{"formula": "Al6Co5Ru", "sg": "No. 65", "case": "(010)-oriented surface, film 18.1 angstroms in thickness", "xc": "PBEsol", "surface energy [J/m2]": 2.59}
{"formula": "ScRuNiZn", "sg": "F-43m", "case": "(110) surface, 4.3 Å film", "xc": "HISS", "remark": "doubtful: it includes the strain energy of another functional's geometry", "surface energy [J/m2]": 1.72}
{"formula": "Co2NbMg", "sg": "No. 225", "case": "(110)-oriented surface, film 8.4 angstroms in thickness", "xc": "LDA", "remark": "doubtful: it includes the strain energy of another functional's geometry", "surface energy [J/m2]": 2.15}
{"formula": "Pt2AgZn2", "sg": "P4/mbm", "case": "(100) surface, 3.7 Å film", "xc": "r²SCAN", "surface energy [J/m2]": 1.54}
{"formula": "Cu7Ag", "sg": "No. 123", "case": "(110)-oriented surface, film 3.7 angstroms in thickness", "xc": "r²SCAN+D3(BJ)", "remark": "doubtful: it includes the strain energy of another functional's geometry", "surface energy [J/m2]": 1.97}
{"formula": "Mo2V7", "sg": "No. 12", "case": "(100)-oriented surface, film 9.0 angstroms in thickness", "xc": "r²SCAN+D3(BJ)-ATM", "remark": "doubtful: it includes the strain energy of another functional's geometry", "surface energy [J/m2]": 3.34}
{"formula": "Ti2Nb5Mo", "sg": "I4/mmm", "case": "(100) surface, 4.6 Å film", "xc": "HSE06", "remark": "doubtful: it includes the strain energy of another functional's geometry", "surface energy [J/m2]": 2.19}
{"formula": "CaF2", "sg": "No. 225", "case": "(311)-oriented surface, film 21.2 angstroms in thickness", "xc": "r²SCAN", "surface energy [J/m2]": 1.11, "experimental value": "CaF2 (Fm-3m): surface energy = 0.45 J/m² (298 K)"}
{"formula": "Ag2CaGeS4", "sg": "No. 23", "case": "(100)-oriented surface, film 16.9 angstroms in thickness", "xc": "rev-vdW-DF2", "remark": "doubtful: it includes the strain energy of another functional's geometry", "surface energy [J/m2]": 0.40}
{"formula": "PtCo2Fe3", "sg": "No. 164", "case": "(10-10)-oriented surface, film 3.5 angstroms in thickness", "xc": "EAM (force field)", "surface energy [J/m2]": 2.37}
{"formula": "EuCdSn", "sg": "P63mc", "case": "(10-10) surface, 4.2 Å film", "xc": "r²SCAN", "remark": "doubtful: it includes the strain energy of another functional's geometry", "surface energy [J/m2]": 0.95}
{"formula": "Sn4Pb2S3Se3", "sg": "No. 164", "case": "(10-10)-oriented surface, film 7.2 angstroms in thickness", "xc": "LDA", "remark": "doubtful: it includes the strain energy of another functional's geometry", "surface energy [J/m2]": 0.55}